Simulation summary

interstitial oxygen impurity just beneath the (100) face of rhodium, 1.7 oxygen atoms per nm², in the most stable of the sites lying 2.15 to 4.3 Å under the surface by RPBE on rescaled rev-vdW-DF2 geometries (remark: the same calculation in rev-vdW-DF2 missed its lab check on pure metals) → absorption energy E_abs (O from gaseous H2O minus H2, negative values exothermic) 3.83 eV, energy relative to adsorbed O 3.17 eV
subsurface B_i below the stepped Ru(10-15) surface, 1.0 boron atoms per nm², in the most stable of the sites lying 2.15 to 4.3 Å under the surface by r2SCAN+rVV10 on rescaled rev-vdW-DF2 geometries (remark: the same calculation in rev-vdW-DF2 missed its lab check on pure metals) → solution energy of boron with respect to gaseous BH3 less 3/2 H2 (exothermic negative) -0.05 eV, energy relative to adsorbed B 1.90 eV